Formula & Space group & System & Functional & Remark & log₁₀ solubility of Ar (Ar/host atomic ratio) at 100 °C & log₁₀ solubility of Ar (Ar/host atomic ratio) at 400 °C & log₁₀ solubility of Ar (Ar/host atomic ratio) at 800 °C \\
\hline
Co & Fm-3m, cubic & Ar at a vacancy trap site, FM host, equilibrated vacancies, Ar pressure 1 bar, solid solution only & RPBE & not checked against measurements & -111.2 & -64.3 & -42.5 \\
TaN & P-62m & interstitial Ar, under 1 bar of Ar, if no compound forms & PBEsol on rescaled r2SCAN geometries & not checked against measurements; the small cell strains the interstitial, raising its energy & -179.4 & -102.9 & -67.5 \\